Computed values

Crystal & Symmetry & Theory & Calculated direct band gap [eV] & Calculated band gap in the presence of spin-orbit coupling [eV] \\
\hline
HgCrCl2 & C2/m & HSE & 2.89 & 2.72 \\